With r²SCAN-D4//ωB97X-D3(BJ), we obtain for the addition channel of the gas-phase VOCl3 + BCl3 reaction leading to V(BCl2O)Cl4 (remark: not checked against measurements) a ΔHTS (298 K, singlet, step 1 of 2, vs. separated reactants) of 33.5 kJ mol⁻¹. With ωB97M-V//ωB97X-D3(BJ), we obtain for the homogeneous gas-phase silylation step IrCl3 + SiH2Cl2 → Ir(SiHCl2)Cl2 + HCl (remark: not checked against measurements; strong spin-orbit coupling is left out) a ΔHTS (T = 298 K, triplet, step 2/2, rel. to separated reactants) of -48.1 kJ mol⁻¹. With PW6B95-D3(BJ)//ωB97X-D3(BJ), we obtain for the vapor-phase conversion of Co(CH2CHCH2)(CO)3 and TiCl4 into CoCl(CO)3 and Ti(CH2CHCH2)Cl3 by exchange of ligands (remark: not checked against measurements) a ΔHTS (298 K, singlet, step 2 of 2, vs. separated reactants) of 66.3 kJ mol⁻¹. Calculations on the vapor-phase conversion of RuCl2(CO)2 into RuHCl2I(CO)2 via HI oxidative addition with CCSD(T)//ωB97X-D3(BJ) (remark: the same calculation in ωB97M-V missed its lab check on activation energies; one step's saddle wasn't found in DFT; its basis overbinds saddles with such heavy atoms, so the barrier is probably too low) yield a ΔHTS (298 K, singlet, step 1 of 2, vs. separated reactants) of 55.2 kJ mol⁻¹. With r²SCAN-D4//ωB97X-D3(BJ), we obtain for the gas-phase reaction Ru(C2H5)Cp(CO)2 + Si(OH)(OSiH3)3 → Ru(C2H5)(OH)(CO)2 + Si(OSiH3)3(cyclo[CHCHCHCHCH]) (second reactant: a molecular model of a lone silanol; surface modeled: silica) (remark: not checked against measurements; another of the model's groups binds in the highest saddle, which may lie too low) a ΔHTS (298 K, singlet, step 2 of 2, vs. separated reactants) of 161.8 kJ mol⁻¹. Calculations on the gas-phase formation of MoO(NH2)3Cl and HCl from MoO(NH2)2Cl2 and NH3 by protonolysis with PBE0-D3(BJ)//ωB97X-D3(BJ) (remark: the same calculation in ωB97M-V missed its lab check on activation energies; a lower saddle may exist) yield a ΔHTS (298 K, singlet, step 2 of 2, vs. separated reactants) of 24.6 kJ mol⁻¹. With ωB97M-V//ωB97X-D3(BJ), we obtain for the homogeneous gas-phase silylation step Pt(CH3)2(CO)2 + Si2H6 → Pt(SiH3)(CH3)(CO)2 + SiH3CH3 (remark: not checked against measurements; a far lower saddle may exist) a ΔHTS (298 K, singlet, step 1 of 2, vs. separated reactants) of 82.5 kJ mol⁻¹. With PW6B95-D3(BJ)//ωB97X-D3(BJ), we obtain for the gas-phase ligand exchange Co(acac)2 + SiCl4 → Co(acac)Cl + SiCl3OC(CH3)(CHC(CH3)(O)) (acac: acetylacetonate) (remark: not checked against measurements) a transition-state enthalpy (298 K, quartet, step 1 of 2) relative to infinitely separated reactants of 27.1 kJ mol⁻¹. With ωB97M-V//ωB97X-D3(BJ), we obtain for the gas-phase protolysis Pt(MeCp)(CH3)2I + HI → Pt(MeCp)(CH3)I2 + CH4 (remark: this method missed its lab check on activation energies) a ΔHTS (298 K, singlet, step 1 of 2, vs. separated reactants) of 101.4 kJ mol⁻¹. With PW6B95-D3(BJ)//ωB97X-D3(BJ), we obtain for the vapor-phase conversion of SiH2I2 and TiCl4 into SiHClI2 and TiHCl3 by exchange of ligands (remark: not checked against measurements; part of the path wasn't followed, so the barrier may be higher) an activation enthalpy ΔH‡ at 298 K relative to separated reactants (singlet pathway) of 95.4 kJ mol⁻¹. With r²SCAN-D4//ωB97X-D3(BJ), we obtain for the gas-phase addition MoO2(C5H7O2)2 + HCHO → Mo(HCOO)(C5H7O2)2(OH) (acac: acetylacetonate) (remark: not checked against measurements) a ΔHTS (T = 298 K, triplet, step 2/2, rel. to separated reactants) of 142.6 kJ mol⁻¹. With PBE0-D3(BJ)//ωB97X-D3(BJ), we obtain for the vapor-phase conversion of NbBr5 and BCl3 into NbBr4Cl and BBrCl2 by exchange of ligands (remark: not checked against measurements) a ΔHTS (298 K, singlet, step 2 of 2, vs. separated reactants) of 11.2 kJ mol⁻¹.